Calculated properties

Q: What does SevenNet-l3i5 (machine-learned potential) give for Nb2TaCN2 (I4mm, no. 107)?
A: The V/N is 11.2 Å3/atom.

Task: estimate the GGA-PBE result for cubic HfO2 (at 3 GPa).
Answer: harmonic mean of the directional hole effective masses 0.734 m0

Task: estimate the LDA result for Be2Hf2AlSb (P-6m2).
Answer: formation energy per atom -0.25 eV atom⁻¹

Task: estimate the rVV10 result for AlBN2 (Amm2).
Answer: first-shell N bond distance (max.) 1.715 Å

Q: What does LDA give for Mo2CoS4 (C2/m, no. 12) (+2% biaxial strain in (010), no Poisson relaxation)?
A: The D(E) averaged from about 0.2 eV below to about 0.2 eV above EF is 0.541 states/eV per atom.

Q: What does PET-OMat-S (machine-learned potential) give for CaMgF4 (P4/mmm, no. 123) (+2% (100) biaxial strain)?
A: The ΔE vs. the undeformed cell is 4.311 meV/atom and the avg. in-plane stress (+ = tension) is 2.744 GPa.

Task: estimate the AM05 result for AgAuCuSn (P3m1, no. 156).
Answer: D(E) averaged from about 0.2 eV below to about 0.2 eV above EF 0.342 states/eV per atom

Task: estimate the HSE result for K4CrPtF12 (R-3m).
Answer: largest atomic spin magnetic moment 1.729 μ_B